Calculated properties

1. NaCaY2Mn2Zr2O12 (001) surface (Cc): DFT (r2SCAN) (remark: may be polar) specific surface energy 1.3 J/m²
2. Na3Os2Sb5 (Pc), spin-unpolarized: DFT (r2SCAN) calculated density 7.41 g/cm³, cohesive energy per atom 3.38 eV per atom